First-principles data

* rhombohedral Bi$_{2}$Te$_{3}$, hydrogen interstitial: DD-RSH-CAM H–Te nearest-neighbour bond length for charge +1 1.93 Å, H–Bi nearest-neighbour bond length for charge -1 1.82 Å
* t-Te, substitutional hydrogen impurity: HSE06 H–Te nearest-neighbour bond length for charge +1 1.69 Å, H displacement from the ideal lattice site, charge state +1 1.26 Å, H–Te nearest-neighbour bond length for charge -1 1.68 Å, H displacement from the ideal lattice site, charge state -1 1.22 Å